Simulation summary

cubic Mn6InGaC2 (space group Fm-3m, #225), +2% uniaxial strain along [001], other dimensions held by PET-OMat-S (machine-learned potential) => softest optical mode frequency at q = 0 (negative if unstable) 114.0 1/cm
RbBaP (space group P63/mmc) by optB88-vdW => E_form -0.81 eV per atom
tetragonal BaGaAlS4 (space group P4/nbm, #125) by rMS-RPBEl => E_form -1.35 eV per atom
cubic ReO3 (space group Pm-3m) by rev-vdW-DF2 => density of electronic states g(E) within roughly 0.4 eV on either side of the Fermi level 0.217 states/eV per atom